Computed values

BiInNiPd3 (No. 156)
functional: MACE-MPA-0 (machine-learned potential)
atomic volume: 17.4 Å³ per atom